[HSE06] yttrium pyrogermanate in C2/m: computed least direct gap = 5.93 eV
[r2SCAN, from the Fermi surface] Cu2AuGa8 in P4/mmm: mean plasma frequency = 7.00 eV